- BiSi₂Se₆ [P6₃/mcm]: r²SCAN+rVV10 cell volume per atom 26.4 Å^3/atom
- Cu₅Si₃ [I4/mmm]: DFT (r2SCAN) calculated band-gap energy 0.00 eV
- Si₂CO₂ [Cmc2₁]: r²SCAN+rVV10 net spin moment 0.00 μB per atom
- Fe4AlGeO8 [P213]: DFT (r2SCAN) K0 198 GPa
- Mo₁₁Si₅ [I422], nonmagnetic calculation: DFT (r2SCAN) E_form -0.21 eV per atom
- Cu2RuO5 [Cmmm]: DFT (r2SCAN) ρ 5.44 g cm⁻³, ΔE vs. competing phases 64 meV atom⁻¹, E_coh 4.33 eV per atom, Fermi-level density of states 0.14 per eV per atom
- Cd₆BeCoCr₁₆S₃₂ [Pmm2]: DFT (r2SCAN) ρ 4.11 g cm⁻³, ΔE vs. competing phases 8 meV atom⁻¹, E_coh 3.96 eV per atom
- RuO₄ [I4̄3m]: r²SCAN+rVV10 cell volume per atom 16.4 Å^3/atom